DFT results

r2SCAN+rVV10 predicts that Pt(MeCp)Me3 adsorbed on bare hexagonal La2O3(0001) (molecular adsorption, coverage 0.83 nm⁻²) has a deformation energy of the surface of 0.22 eV, a deformation energy of the adsorbate of 0.05 eV, an interaction energy of the deformed adsorbate and surface of -1.08 eV and a nonlocal dispersion term of the adsorption energy of -0.51 eV. rev-vdW-DF2//r2SCAN+rVV10 predicts that the reaction I* + H* → HI(g) (recombinative desorption) at the two atoms of one dimer (Ge-I and Ge-H) on otherwise Cl-saturated Ge(001)(2×1) (2.56 nm² supercell) (remark: not checked against measurements) has a reaction energy (to the separated products) of 1.83 eV. r²SCAN gives AlP (F-43m) with S on 3.12% of the P sites (7.6×10²⁰ cm⁻³) (periodic array of neutral dopants, at the undoped r2SCAN lattice, no spin-orbit coupling) (remark: not checked against measurements) a Fermi level above the conduction band edge of 0.340 eV. r²SCAN gives the metal with the most spin at an O vacancy (charge +1) in amorphous In-Ga-Zn-O (In:Ga:Zn = 10:1:1) (remark: not checked against measurements; a learned potential made the glass; this method's Ga and In couplings were 30 to 70% too small in two measured radicals; the isotropic part lacks core polarization; such forms are almost never the stable ones; most sites may ionize in a larger cell; some sites ionize in HSE06) an isotropic ¹¹⁵In hyperfine coupling (mean over 8 sites where that is In) of 2977 MHz, an isotropic ¹¹⁵In hyperfine coupling (lowest of 8 sites where that is In) of 1465 MHz, an isotropic ¹¹⁵In hyperfine coupling (highest of 8 sites where that is In) of 4510 MHz, a scatter (1σ) of the isotropic ¹¹⁵In hyperfine coupling (over 8 sites where that is In) of 1081 MHz and an isotropic ¹¹⁵In hyperfine coupling (mean over the 4 sites where it's bonded to 4 O) of 2544 MHz. HSE06 gives a substitutional Cu impurity at the Si site in beta-SiC (3C polytype, charge -1, spin 1, about C3v symmetry, nucleus: Si with 4 C at 1.82 to 1.90 Å, 3.03 Å from the atom with the most spin, mean of 3 alike) (remark: the isotropic part lacks core polarization) a principal ²⁹Si hyperfine value (smallest in size) of -4.43 MHz, a principal ²⁹Si hyperfine value (middle in size) of -4.54 MHz and a principal ²⁹Si hyperfine value (largest in size) of -6.63 MHz. r2SCAN+rVV10 gives a free-standing TiO2(110) thin film (rutile, P42/mnm, 6 cation layers) (dopants in the middle layers: 1 La for Ti and 1 interstitial H in a bare 2×1 cell of 38 Å²) (remark: not checked against measurements; the k-mesh can miss a band edge) an ionisation energy (face with the higher vacuum level) of 7.77 eV, an ionisation energy (face with the lower vacuum level) of 5.99 eV, an electron affinity (face with the higher vacuum level) of 6.75 eV, an electron affinity (face with the lower vacuum level) of 4.96 eV and a computed band gap (counting any surface states) of 1.03 eV. r2SCAN+rVV10 gives perovskite SrZrO3 with 1 Bi for Sr and 1 Na for Sr in 8 formula units (lowest arrangement found, stress-free, space group P1, pseudocubic axes a ≤ b ≤ c) (remark: this method missed its lab check; functionals give different space groups; the cell is polar, so this may be a frozen ferroelectric's response; its force constants are noisier than usual) a soft-mode frequency along a of 100 cm-1, a soft-mode frequency along b of 47 cm-1, a soft-mode frequency along c of 54 cm-1, a soft-mode share of the ionic permittivity along a of 0.11, a soft-mode share of the ionic permittivity along b of 0.34 and a soft-mode share of the ionic permittivity along c of 0.17. r2SCAN on HSE06 geometries predicts that N on P's site next to P on In's site in zinc-blende InP (F-43m) (charge +1, spin 1/2, about C3v symmetry, nucleus: P with 3 P at 2.26 Å, part of the defect, 3.23 Å from the atom with the most spin) (remark: this charge is never the stable one; the isotropic part lacks core polarization) has an isotropic ³¹P hyperfine coupling a of 437 MHz and an axial ³¹P hyperfine coupling b (A∥ = a + 2b) of 18.9 MHz. HSE06 gives an As vacancy in zincblende AlAs (N↑ − N↓ equivalent to 0 μB at q = +3 and 1 μB at q = +2) (remark: one charge is never the lowest (negative U); such barriers missed their lab check, and real ones can be far lower) a classical capture barrier from the configuration-coordinate curves (hole capture at charge +2) of 0.01 eV and a Marcus capture barrier (hole capture at charge +2) of 0.00 eV. DD-RSH-CAM predicts that a substitutional I impurity at the As site in cubic BAs has a zero phonon line (hole capture at charge +1) of 0.95 eV, a relaxation energy (hole capture at charge +1) of 0.21 eV, a mean phonon energy (hole capture at charge +1) of 66 meV, a lower bound on the Huang Rhys factor (hole capture at charge +1) of 3.2, a classical barrier to nonradiative capture (hole capture at charge +1) of 0.64 eV and an emission peak if radiative (hole capture at charge +1) of 0.73 eV. r2SCAN+rVV10 gives a gain peak (mostly the O-H stretch of OH bonded to Hf) in the infrared difference spectrum (after less before, reacting groups only, field normal to the surface, 20 cm-1 line width) of the step O-H* + O-Hf(OH)3* → (O)2Hf(OH)2* + H2O (earlier: HfCl4 binds at O-H and loses Cl as HCl, then H2O replaces the grafted group's Cl with OH, releasing HCl (three times)) on hydroxylated α-Al2O3(0001), with 15.3 bridging OH per nm² (1.4 nm² cell) (remark: not checked against measurements; the product may have lower forms) an infrared intensity gained (per cell, as that of one line of the same height) of 25 km/mol. HSE06 on r2SCAN geometries predicts that MgZnO2 (Pmc21) with Mo on 6.25% of the Mg sites (1.3×10²¹ cm⁻³) (ordered alloy, periodic array of neutral dopants, at the undoped r2SCAN lattice, site symmetry 1, no spin-orbit coupling) (remark: not checked against measurements) has a computed band gap of the undoped host of 3.844 eV. r2SCAN+rVV10 on rev-vdW-DF2 geometries predicts that an ordered monolayer of the carboxylic acid C12H24O2 (R-COOH → RCOO* + ½ H2, R = undecyl) on bare RuAl(110) (5.32 molecules per nm², 2 per cell) (remark: not checked against measurements; r2SCAN+rVV10's magnetism here may be an artefact) has a reaction energy per molecule (from the uncoated surface and the gas, negative if favourable) of -2.30 eV and a work function of the uncoated surface of 4.81 eV. r2SCAN+rVV10 predicts that the reaction O-Pd(acac)* + H2 → O-PdH* + Hacac (co-reactant's ligand exchange; following O-H* + Pd(acac)2 → O-Pd(acac)* + Hacac; the grafted Pd is bonded to one O and one OH of the surface) on α-cristobalite SiO2(101) surface with 4.9 single silanol groups/nm² (cell area 1.63 nm²) (remark: not checked against measurements) has an adsorption energy before reaction (negative if bound) of -0.09 eV, a reaction energy (from the separated reactants to the separated products) of 1.21 eV, a reaction energy (from the separated reactants to the adsorbed products, before desorption) of 0.17 eV and a desorption energy of the gaseous product of 1.04 eV. r2SCAN on r2SCAN+rVV10 geometries predicts that P3̅m1 HfS2 with N at 6.2×10²⁰ cm⁻³ on 2.08% of S sites (layered bulk crystal, periodic neutral dopants, pristine r2SCAN+rVV10 cell, no SOC) (remark: not checked against measurements) has a band velocity relative to the undoped band's (corrected for the array's band folding, at the Fermi surface) of 0.94, a spectral weight kept by the unfolded band (at the Fermi surface) of 93 %, a share of the band on N (at the Fermi surface) of 0.5 % and a share of the band on the replaced atom before doping (at the Fermi surface) of 2.0 %. r2SCAN+rVV10 predicts that the reaction Br(surface) + 1/2 F2(g) → F(surface) + 1/2 Br2(g) on Si(100)-(2×1), with one Br on each dimer atom, after replacing 3.4 Br per nm² by F (1.18 nm² cell) (remark: this method missed its lab check on metals) has a mean reaction energy (from zero up to this coverage) of -2.44 eV. r2SCAN+rVV10 + harmonic transition-state theory on rescaled rev-vdW-DF2 geometries and vibrations predicts that inward diffusive transport of O at the mixed Si–Ti termination of TiSi(210) (axes b < c < a, the most weakly bound atom of an adsorbed layer of 10.3 O atoms/nm² (10 per cell), with the others left on the surface, from its most stable site up to 2.15 Å deep to that 2.15 to 4.3 Å deep) (remark: not checked against measurements) has a log10 of the rate constant in s⁻¹ (200 °C) of -19.5, a log10 of the rate constant in s⁻¹ (300 °C) of -13.8 and a log10 of the rate constant in s⁻¹ (400 °C) of -9.8. LAK on r2SCAN geometries predicts that an O atom (bonded to 2 In and 2 Zn; 3.20 Å from the defect) at interstitial H (charge -1; as a hydroxyl; nearest metals Zn at 2.5 Å, Zn at 2.6 Å, Zn at 2.7 Å, In at 2.9 Å and Zn at 3.2 Å) in amorphous In-Zn oxide (In:Zn = 1:1) (remark: such values missed their lab check; a learned potential made the glass; it may ionize in a larger cell; metals trap two of the electrons, and in HSE06 such forms are almost never as stable as charge +1) has a quadrupole coupling C_Q of ¹⁷O of 2.35 MHz. r2SCAN+rVV10//rev-vdW-DF2 predicts that CH3CH2O adsorbed on Ru(0001) precovered with 0.6 cymene per nm² (1.59 nm² cell, cymene: p-cymene) (remark: the same calculation in rev-vdW-DF2 missed its lab check on clean surfaces) has a formation energy (against CH4(g), H2O(g) and H2(g)) of 0.82 eV. ωB97X-D3(BJ) gives GaH(C2H5)2 + AlH3 → GaH2(C2H5) + AlH2(C2H5) (gas-phase ligand exchange) a Ga-H distance (new bond in the first product) of 1.57 Å, a Ga-H Mayer bond order (new bond in the first product) of 0.95, a Hirshfeld charge on the Ga in the first product of 0.42 e, a Al-C distance (new bond in the second product) of 1.95 Å, a Al-C Mayer bond order (new bond in the second product) of 1.03 and a Hirshfeld charge on the Al in the second product of 0.51 e. transition-state theory with Eckart tunneling on PBE0-D3(BJ)//ωB97X-D3(BJ) gives the gas-phase protolysis Pt(CH3)3Cp + HCOOH → Pt(HCOO)(CH3)3 + CpH (remark: the same calculation in ωB97M-V missed its lab check on rates; part of the path wasn't followed, so the barrier may be higher) a log10 of the rate constant in cm³ molecule⁻¹ s⁻¹ (100 °C, high-pressure limit) of -24.0, a log10 of the rate constant in cm³ molecule⁻¹ s⁻¹ (200 °C, high-pressure limit) of -22.2, a log10 of the rate constant in cm³ molecule⁻¹ s⁻¹ (300 °C, high-pressure limit) of -20.9 and a log10 of the rate constant in cm³ molecule⁻¹ s⁻¹ (400 °C, high-pressure limit) of -20.0. r2SCAN+rVV10 gives a wurtzite Al0.67Sc0.33N(0001) capacitor with short-circuited Pt(111) electrodes (8 cation planes thick, ordered alloy with zigzag chains of the rarer cation, fcc Pt strained to fit the film, abrupt single-domain model, polarized from bottom to top, with one N moved from the film's outermost layer into the electrode at the bottom interface, one per 55 Å², neutral cell, planes counted from the interface that the polarization points away from) (remark: not checked against measurements; an electrode reconstructed) a defect-induced band shift relative to the Fermi level in cation plane 7 of -0.02 eV and a defect-induced band shift relative to the Fermi level in cation plane 8 of -0.01 eV. LAK on r2SCAN geometries predicts that an In atom (neighbours O at 2.05, 2.07, 2.07 and 2.14 Å; nearest metal Zn at 3.00 Å; 3.61 Å from the defect) at an O vacancy holding one H (charge 0; as H on metal; the missing O was bonded to 1 In and 2 Ga; nearest metals Ga at 1.8 Å, Ga at 2.3 Å, Ga at 3.1 Å, In at 3.4 Å and Ga at 3.5 Å) in amorphous In-Ga-Zn oxide (In:Ga:Zn = 1:2:1) (remark: not checked against measurements; a learned potential made the glass; the isotropic part lacks core polarization; this form is never the stable one in HSE06) has an isotropic ¹¹⁵In hyperfine coupling of 31.8 MHz, a principal ¹¹⁵In hyperfine value (smallest in size) of 31.0 MHz, a principal ¹¹⁵In hyperfine value (middle in size) of 31.3 MHz and a principal ¹¹⁵In hyperfine value (largest in size) of 33.0 MHz. r2SCAN-D4//ωB97X-D3(BJ) gives an intermediate of the gas-phase ligand exchange Cu(P(CH3)3)(acac) + Al(CH3)3 → Cu(P(CH3)3)(CH3) + Al(acac)(CH3)2 (singlet, with both the old and the new bonds, off the path; acac: acetylacetonate) (remark: not checked against measurements) an enthalpy at 298 K relative to the separated reactants of -118.9 kJ/mol. HSE06 gives a substitutional Na impurity at the In site in ordered In0.25Al0.75P (No. 215) (ordered phase of the alloy) a zero phonon line (electron capture at charge -1) of 1.31 eV, a relaxation energy (electron capture at charge -1) of 0.30 eV, a mean phonon energy (electron capture at charge -1) of 37 meV, a lower bound on the Huang Rhys factor (electron capture at charge -1) of 8.1, a classical barrier to nonradiative capture (electron capture at charge -1) of 0.86 eV and an emission peak if radiative (electron capture at charge -1) of 1.01 eV. r2SCAN ΔSCF gives a Ga atom (with a share of the trapped electrons; neighbours O at 1.88, 1.90 and 1.94 Å; nearest metal Ga at 2.37 Å; 1.02 Å from the defect) at an O vacancy with one H 3.0 Å away (charge -1; as H on metal; the missing O was bonded to 3 Ga; the metals nearest to the vacant site are Ga at 1.0 Å, Ga at 1.8 Å, Ga at 2.5 Å, Ga at 3.0 Å and Ga at 3.2 Å) in amorphous Ga2O3 (remark: not checked against measurements; a learned potential made the glass; metals trap two of the electrons; includes a lasting rearrangement of the glass; without the cell's charged background, about 0.2 eV higher per unit of positive charge) a core-level Ga 2p binding-energy shift (relative to its element's mean in the defect-free film) of -0.48 eV. HSE06 ΔSCF gives an O atom (bonded to 1 C at 1.44 Å and 1 Al at 1.75 Å with an angle of 138°; 2.4 Å from the defect's centre; 0.5 Å into the amorphous Al2O3 from the interface at the C face (000-1) of 4H-SiC) at an O vacancy (charge -1; spin moment 1 μB; 1.8 Å into the amorphous Al2O3 from the interface at the C face (000-1) of 4H-SiC) in a stack of Al2O3/4H-SiC(0001) (remark: atoms' shifts narrowly missed their lab check; one small model of the interface; the mean of any spin-split line) a core-level O 1s binding-energy shift (relative to the same atom without the defect) of -0.34 eV. PBEsol on HSE06 geometries gives an N dangling bond (backed by two Si) (charge +1; 3.6 Å into the amorphous Si3N4 from the interface at the Ga face (0001) of GaN; nearest its centre are N at 0.0 Å, N at 1.6 Å and Si at 1.7 Å) in a stack of Si3N4 on the polar planes of GaN (remark: atoms' shifts narrowly missed their lab check; one small model of the interface) an initial-state Si 2p binding-energy shift caused by the defect (one atom 3.1 Å from the defect's centre, the lower in value of 2 sorts there) of 0.37 eV, an initial-state Si 2p binding-energy shift caused by the defect (one atom 3.1 Å from the defect's centre, the higher in value of 2 sorts there) of 0.56 eV and an initial-state Si 2p binding-energy shift caused by the defect (one atom 3.4 Å from the defect's centre) of 0.21 eV. HSE06 ΔSCF on r2SCAN+rVV10 geometries gives a surface O atom (bonded to 2 Sn, and to Zn of the adsorbate; 0.7 Å below the adsorbate-free surface's top heavy atom; one of 2 alike) beside the adsorbed product of the step O-H* + O-ZnEt* → (O)2Zn* + C2H6 (earlier: ZnEt2 binds at O-H and loses Et as C2H6) on hydroxylated rutile SnO2(110) with terminal OH groups at 4.7 per nm² and bridging OH groups at 4.7 per nm² (surface concentration Γ = 0.78 nm⁻²) (remark: its lab check passed, but had no case like this; the product may have lower forms) a core-level O 1s binding energy (from the vacuum level of the adsorbate-free surface, calibrated to one measured line) of 535.47 eV and a core-level O 1s binding-energy shift (relative to the substrate's own line) of -0.57 eV. B3LYP-D4/C-PCM predicts that the first transition state in the aqueous cleavage of the Si-H bond of Si(OSiH3)3-H (a cluster model of silicon's native oxide) by water (helped by ethylenediamine) (3 further explicit waters, etchant at 1 mol/L, associative path; at this point: Si-O forms and H transfer) has a magnitude of the imaginary frequency of 83 cm-1 and a Si-O distance (forming bond) of 2.200 Å. RPBE on rescaled r2SCAN geometries gives cleavage through a sheet of Cu on Co sites in the (111) plane of Co1 Si2 (No. 225) (fluorite lattice, Cu sheet at 2.05 per nm² = 1 per 4 2D primitive cells, neutral cell, interplanar spacing at the cut 1.53 Å, Si termination on both cleaved faces) (remark: not checked against measurements) a change in the relaxed work of separation per Cu atom (its segregation energy from the crystal to the new surface, negative if it embrittles) of -0.42 eV, a relative change in the relaxed work of separation (from the pure crystal's) of -5.1 % and a relaxed work of separation (both faces together) of 2.49 J/m². optB88-vdW//rev-vdW-DF2 gives the reaction HfCp2Cl2* + Si* → HfCp2Cl* + SiCl* on Si-terminated HfSi(210) (axes b < c < a) (remark: the same calculation in rev-vdW-DF2 missed its lab check; only an estimate, as no saddle converged) an activation barrier from the separately adsorbed reactants of 0.62 eV.